HSE06 gives Na substituting for Sn in α-Sn (space group Fd-3m) (1 in 32) a density of states within about 0.4 eV of the Fermi level of 0.194 states/eV per atom.
r2SCAN+rVV10 gives a neutral Sc-on-Tl antisite in Na2ScTlCl6 (space group R3) (40-atom cell) a net spin moment of the cell of 2 μB and a largest spin moment on one atom of 0.684 μB.
HSE06 gives Cd2AlGaAs2S2 (space group Pm) a density of 4.630 g/cm³, a mean distance to the nearest neighbour of 2.412 Å, a mean distance from Ga to its 4 nearest neighbours of 2.435 Å and a mean distance from Al to its 4 nearest neighbours of 2.422 Å.
N12 gives MgLa2Zn3Al4 (space group P-4m2) a density of states within about 0.4 eV of the Fermi level of 0.374 states/eV per atom.
r2SCAN+SOC gives the BiSnAu (1 1 0) surface (space group F-43m, #216) (7.2 Å thick layer) (remark: doubtful: the k-mesh, or the interpolation on it, may be too coarse) a work function of 4.17 eV.
HSE06 predicts that the Al2Ni2Co (10-11) surface (space group R-3m, #166) (9.1 Å thick layer) (remark: doubtful) has a work function of 4.14 eV.
HISS predicts that the Rh2CeGe2 (1 0 0) surface (space group I4/mmm, #139) (4.1 Å thick layer) (remark: doubtful) has a work function of 4.33 eV.
HSE06 gives the Cs2Sb (1 0 0) surface (space group Pnma, #62) (16.0 Å thick layer) a theoretical smallest direct gap of 0.320 eV.